Calculated properties

crystal & space group & system & method & remark & result & experiment \\
\hline
ordered Sn$_{0.5}$Si$_{0.5}$O$_2$ & P2$_1$, no. 4 & -0.75% uniaxial strain along [001] & DFT-PBE & - & theoretical band gap 2.96 eV & - \\
NbReS$_8$W$_2$ & P3m1, no. 156 & - & PBE+D3(BJ) & - & DOS within ~0.4 eV of E$_F$ 0.373 states/eV per atom; spin polarisation in the vicinity of the Fermi level 7.68 %; largest on-site spin moment 0.285 μB & - \\
As$_2$In$_3$Sb & Pm, no. 6 & - & MACE-MPA-0+D3(BJ) (machine-learned potential) & - & bulk modulus 50 GPa & - \\
ordered Ga$_{0.5}$Al$_{0.5}$P & R3m, no. 160 & on the lattice of GaAlAs2 & DFT-PBEsol & - & mean nearest-neighbour distance 2.456 Å; mean distance d$_{avg}$ of the 4 nearest atoms from the P site 2.457 Å & - \\
CoGa$_5$Hf & P4/mmm, no. 123 & +1% biaxial strain in the (001) plane & optB88-vdW & - & cell volume per atom 16.6 Å3/atom & - \\
O$_2$Ti (anatase) & - & - & rev-vdW-DF2 & - & theoretical band gap 2.00 eV & band gap 3.28 eV (anatase, commercial powder, 9 m2/g) \\
ordered Sn$_{0.5}$Ge$_{0.5}$Se$_{0.25}$Te$_{0.75}$ & Cm, no. 8 & +1.5% uniaxial strain along [001] & DFT-PBE & doubtful: the gap is so narrow that the bands may be inverted & conduction-band effective mass 0.17 m₀ & - \\
B2 AlPd & - & - & DFT-PBEsol & - & a-axis length 3.043 Å; theoretical density 7.864 g cm⁻³; mean nearest-neighbour distance 2.635 Å; minimum distance from Pd to its nearest neighbors 2.635 Å; longest Pd bond length in the first coordination shell 2.635 Å & a = 3.05 Å (CsCl type), density 7.812 g/cm³ (cubic, phase stable above 1128 K, X-ray) \\